Ru in P63/mmc, Cl off-centre on a vacant Ru site, 96-site supercell / r2SCAN meta-GGA (remark: not checked against measurements) / site preference energy (by which it's more stable than interstitial Cl, with any replaced atom going to the bulk) 3.17 eV